DFT results

CaLa2Cu4Si4 [Immm] by DFT (r2SCAN) => hyperbolic bandwidth 0.00 eV, average interband dielectric loss factor ε″ over the 800–2500 nm band 30